Simulation summary

monoclinic hafnia (space group #14), Rh incorporated on the Hf sublattice ($\mathrm{Rh_{Hf}}$), total magnetization (μB): 0 for q = -3, 1 for q = -4, metastable minimum for q = -3 | DD-r²SCAN (remark: a lower electronic state was found; one charge is never the lowest (negative U); such barriers missed their lab check, and real ones can be far lower) | classical electron-capture energy barrier from the crossing of the configuration-coordinate curves, initial charge -3: 0.00 eV | activation barrier for capture of an electron at charge -3, Marcus model: 0.00 eV
beta-Si3N4 (space group P63/m), Au on Si's site, net spin 1 μB at charge 0 and 0 μB at charge -1 | DD-r²SCAN (remark: the spin is unsure; from an extrapolated curve; such barriers missed their lab check, and real ones can be far lower) | classical hole trapping barrier from configuration-coordinate potential energy curves, defect charge -1 before capture: 0.69 eV